DFT results

ZrSeTe, Se-site Bi in a sheet, 1 in every 12 substituted by PET-MAD-S 1.6 (machine-learned potential) => substitutional energy 2.97 eV
MoRu2Si (P4/mmm) by DFT-HSE06 => calculated bandgap 0.00 eV
tetragonal PbTiO3 (P4mm), Sb substituting for Pb, 1 in 8 by DFT-PBEsol (remark: doubtful) => calculated largest spacing between adjacent energy levels near the Fermi level 1.954 eV
VZn7 (Fm-3m), neutral Zn-on-vanadium antisite, 32-atom supercell, V-rich conditions by DFT-PBEsol (remark: doubtful) => formation enthalpy 0.82 eV
In2Ga2STe5 (Cm), neutral Ga vacancy (site 2 of 2), 30-atom cell by DFT-HSE06 => calculated largest spacing between adjacent energy levels near the Fermi level 0.921 eV, calculated E_LUMO − E_HOMO 0.000 eV
TaWS3Se (Pm) by rev-vdW-DF2 => DOS within ~0.2 eV of EF 0.387 states/eV per atom
BaAl2Si2 (I4/mmm), neutral Al vacancy, 25-atom cell by DFT-HSE06 => DOS within ~0.4 eV of EF 0.302 states/eV per atom
GeSiC2 (R3m), neutral Ge vacancy, 28-atom host supercell, chemical potentials taken from the elemental phases by DFT (LDA) (remark: doubtful: it includes the strain energy of another functional's geometry) => formation enthalpy 4.68 eV
La2CoPtGe4(1 1 0) surface (Amm2), 6.1-Å-thick slab by vdW-DF => calculated bandgap 0.00 eV
Zr2PdAu3 (P4mm) by DFT-HSE06 => DOS within ~0.4 eV of EF 0.281 states/eV per atom
IrIn2 (Fm-3m) by PET-OMat-S (machine-learned potential) => volume 22.1 Å³ per atom
WRu12(0 0 1) surface (Im-3), 7.1-Å-thick slab by HISS => work function φ 4.88 eV
TaW3SSe7 (P3m1), neutral Se vacancy (site 6 of 7), 36-atom host supercell, chemical potentials taken from the elemental phases by r2SCAN+rVV10 => formation enthalpy 3.44 eV
NbW2Mo5 (I4/mmm), neutral W-on-Nb antisite, 32-atom host supercell, chemical potentials taken from the elemental phases by DFT-PBEsol => formation enthalpy 0.41 eV
Hf3Zn3N (Fd-3m), Hf-site Ta, 1 in every 12 substituted by vdW-DF2 => DOS within ~0.4 eV of EF 0.595 states/eV per atom
Ta2CSeTe (P3m1), sheet, 1 layer by MS-B86bl (remark: doubtful: it includes the strain energy of another functional's geometry) => formation enthalpy -0.64 eV per atom
Zr2ZnSi (Amm2), (010) surface, 5.7 Å film by DFT (LDA) => DOS within ~0.2 eV of EF 1.111 states/eV per atom
LaAu2Zn2 (I4/mmm) by PET-MAD-S 1.6 (machine-learned potential) => volume 20.6 Å³ per atom
LaPt6Ge3Si (P-6m2), Pt-site Au (11-fold site), 1 in every 18 substituted by MACE-MPA-0 (machine-learned potential) => substitutional energy 1.09 eV
Sr3In3SnGe2H3 (R3) by PET-OMAD-S+D3(BJ) (machine-learned potential) => polycrystalline transverse sound velocity 2.237 km/s, θD^el 268.2 K
SrLaRu2Si2 (P4mm), neutral Si vacancy (site 2 of 2), supercell of 24 atoms by DFT (LDA) => DOS within ~0.4 eV of EF 0.645 states/eV per atom
NbRhNi4 (F-43m) by r2SCAN+rVV10 (remark: doubtful: a missing or small moment may come from starting with too little spin, or none) => DOS within ~0.4 eV of EF 1.090 states/eV per atom
Fr2PdSe2 (Immm) by DFT-HSE06 => calculated largest spacing between adjacent energy levels near the Fermi level 1.781 eV, calculated E_LUMO − E_HOMO 1.781 eV
Au4In2Sb (R-3m) by DFT-HSE06 => DOS within ~0.2 eV of EF 0.362 states/eV per atom